Computed values

With DD-r²SCANH, we obtain for BeZnS2 in P-4m2 (+3% uniaxial strain along [001], other dimensions held) a theoretical band gap of 4.56 eV.
Calculations on ordered Si0.5Ge0.5 in P3m1 (under an applied pressure of 6 GPa) with GLLB-SC yield a theoretical band gap of 0.74 eV. In the lab, Si0.5Ge0.5 (alloy, amorphous) shows an optical gap of 1.43 eV (film, hydrogenated a-Si,Ge:H, about 50 at.% Ge, magnetron sputtered, Tauc plot).
With DFT-HSE06, we obtain for Pd4InGaAl4 in C2/m (-1% uniaxial strain along [001]) a theoretical band gap of 0.00 eV.
With HISS, we obtain for O4 Si1 W1 in I4_1md a theoretical band gap of 2.73 eV.
With DFT-HSE06, we obtain for δ-tungsten mononitride (under +2.25% shear between [0001] and [1-100]) a theoretical band gap of 0.00 eV.
With PBEsol+SOC, we obtain for Co1 Ni4 Pd1 in P3m1 (uniaxial strain ∥ [11-20]: +2.4%) a theoretical band gap of 0.00 eV.
With rVV10, we obtain for B4 Cl1 F3 Se4 in Amm2 a theoretical band gap of 1.87 eV.
With r²SCAN+D4, we obtain for zinc-blende beryllium selenide a theoretical band gap of 3.10 eV. In the lab, it shows a band gap of 4.2 eV.